amorphous InGaZnO4 (cooled at 3 K/ps), O atom (bonded to 1 In, 2 Ga and 1 Zn; 3.93 Å from the defect) at interstitial H (charge +1; as a hydroxyl; nearest metals Ga at 2.3 Å, In at 2.5 Å, In at 2.8 Å, In at 3.1 Å and Zn at 3.2 Å) by r2SCAN (remark: such values missed their lab check; a learned potential made the glass) -> ¹⁷O quadrupolar coupling constant C_Q 4.87 MHz, quadrupole asymmetry parameter η 0.38